First-principles data

Task: estimate the r2SCAN result for InGa2AlSb4 (I-4).
Answer: electron band mass 0.04 m0

Q: What does r²SCAN+D3(BJ) give for Sn2ZrS3Se3 (P3m1) (pressure: 2 GPa)?
A: The calculated min. direct gap is 1.210 eV.

Q: What does SCAN give for Ir5CuAl4 (P4/mmm) (same cell size and shape as Ni5CuAl4)?
A: The average DOS within approximately ±0.2 eV of the Fermi level is 0.237 states/eV per atom.

Q: What does HSE06 give for CsCl-type RuSi (Pm-3m)?
A: The average DOS within approximately ±0.2 eV of the Fermi level is 0.090 states/eV per atom.

Task: estimate the PET-OMat-S (machine-learned potential) result for MgSnSe2 (R-3m).
Answer: formation energy -0.8 eV atom⁻¹

Task: estimate the B1WC result for LiInP (P-3m1).
Answer: calculated bandgap energy 1.1 eV

Task: estimate the PBEsol+U result for TaBiV2O10 (Amm2) (remark: doubtful).
Answer: relative permittivity εr (electronic contribution, averaged over directions) 6.183 and static refractive index n(0) averaged over directions 2.486

Q: What does r2SCAN give for LaYC4 (Cmmm)?
A: The lowest zone-center optical phonon frequency (negative if imaginary) is 88.76 cm⁻¹.

Q: What does PBEsol give for chalcopyrite CuGaSe2 (remark: doubtful: the gap is so narrow that the bands may be crossed or inverted)?
A: The calculated min. direct gap is 0.139 eV.
When CuGaSe2 (I-42d) is measured, the band gap is 1.68 eV (chalcopyrite).

Q: What does PBEsol give for Hf4GaPbAs6 (I-42m) (remark: without LO-TO splitting)?
A: The top zone-centre optical mode is 259 cm⁻¹.

Task: estimate the BLYP result for Pb2HgSn3Se6 (C2/m).
Answer: electron band mass 0.23 m0

Task: estimate the BLYP result for W2MoSi2C5 (P3m1).
Answer: average DOS within approximately ±0.2 eV of the Fermi level 0.428 states/eV per atom

Task: estimate the LDA result for TiAg2 (P4/nmm).
Answer: second-order elastic constant C44 65.67 GPa, νH 0.381, longitudinal acoustic velocity (polycrystalline average) 4.513 km s⁻¹, polycrystalline transverse sound velocity 1.977 km s⁻¹ and Debye temperature (elastic) 263.8 K

Task: estimate the TPSS result for KNaLiAs (R3m) (remark: doubtful: it includes the strain energy of another functional's geometry).
Answer: formation energy -0.5 eV atom⁻¹

Q: What does PBEsol give for NaAlAsH (P63mc) (-1% uniaxial strain along [11-20]) (remark: without LO-TO splitting)?
A: The top zone-centre optical mode is 1604 cm⁻¹.

Task: estimate the WC result for Ba2CrVSO5 (I4mm) (same cell size and shape as Ba2CrNbSO5).
Answer: net spin moment 0.3 μB/atom

Q: What does WC give for ZnY2 (P4/mmm)?
A: The average DOS within approximately ±0.2 eV of the Fermi level is 1.240 states/eV per atom.

Q: What does HSE06 give for yavapaiite-type BaGeP2O8?
A: The calculated bandgap energy is 6.6 eV.

Task: estimate the LDA result for HgHI (P1).
Answer: electron band mass 0.40 m0

Task: estimate the PBEsol result for Sr4SeTe3 (Cmmm) (same cell size and shape as Ba4SeTe3).
Answer: lowest zone-center optical phonon frequency (negative if imaginary) 48.70 cm⁻¹

Q: What does PBEsol give for RbSrCO3F (P-6m2) (+1% biaxial strain in the (10-10) plane) (remark: without LO-TO splitting)?
A: The top zone-centre optical mode is 1434 cm⁻¹.

Task: estimate the PBEsol result for β1-Cu3Al (Fm-3m) (+2% biaxial strain in the (111) plane).
Answer: average DOS within approximately ±0.2 eV of the Fermi level 0.272 states/eV per atom, mean Fermi velocity ⟨vF⟩ 11.61 10⁵ m/s, elastic strain energy 10.07 meV atom⁻¹ and mean in-plane stress (negative in compression) 6.561 GPa

Task: estimate the PBEsol result for MgSO4 (Cmcm) (at 5 GPa).
Answer: G_Hill 59.95 GPa, Young's modulus (Voigt–Reuss–Hill average) 148.7 GPa, νH 0.240, longitudinal acoustic velocity (polycrystalline average) 7.414 km s⁻¹ and polycrystalline transverse sound velocity 4.336 km s⁻¹

Q: What does PBEsol give for Al4N2PSb (Pm)?
A: The lowest zone-center optical phonon frequency (negative if imaginary) is 68.69 cm⁻¹.